- ordered ZnS0.25Se0.75 (I-42m), +2% uniaxial strain parallel to [001]: r2SCAN lattice constant a 5.556 Å, lattice constant c 11.41 Å, density 5.002 g/cm³, mean distance to the nearest neighbour 2.391 Å, shortest distance from Se to its first shell of neighbours 2.450 Å, longest distance from Se to its first shell of neighbours 2.460 Å
- calcium tin sulfide (CaSnS2) (P4/mmm), biaxially strained by +1.5% in the (001) plane: r2SCAN lattice constant a 4.134 Å, lattice constant c 5.729 Å, density 3.780 g/cm³, mean distance to the nearest neighbour 2.865 Å, shortest distance from S to its first shell of neighbours 2.865 Å, longest distance from S to its first shell of neighbours 2.923 Å